Si-III, (110) slab, 7.0 Å film, hydrogen-capped | HSE06 | ionisation energy: 5.07 eV
NbVO5 [P4/nmm], (100) surface, 10.2 Å film | optPBE-vdW | ionisation energy: 7.49 eV